First-principles data

According to r²SCAN+rVV10, HfO$_2$:Gd (Pca2₁, 12.5% cation-site substitution, 3.12% of O sites vacant for charge balance) (+2% biaxial strain relative to the polar phase's (111) plane, lowest-energy orientation for this phase, one Hf$_{28}$Gd$_4$O$_{62}$ SQS cell) has an effective coordination number around Gd of 6.7, an average bond distance of Gd to its bonded neighbors of 2.329 angstrom, an effective coordination number around Hf of 6.4, an average bond distance of Hf to its bonded neighbors of 2.131 angstrom, an effective coordination number around O of 3.3 and an average bond distance of O to its bonded neighbors of 2.147 angstrom.
At the r²SCAN+rVV10 level, polar orthorhombic (Pca21) ZrO2 with Gd on 12.5% of the cation sites and compensating vacancies on 3.12% of the O sites (clamped to the polar phase's (001) plane at +2% biaxial strain, in its own lowest orientation, one quasi-random Zr28Gd4O62 cell) shows an effective coordination number around Gd of 6.9, an average bond distance of Gd to its bonded neighbors of 2.345 angstrom, an effective coordination number around Zr of 6.4, an average bond distance of Zr to its bonded neighbors of 2.143 angstrom, an effective coordination number around O of 3.3 and an average bond distance of O to its bonded neighbors of 2.157 angstrom.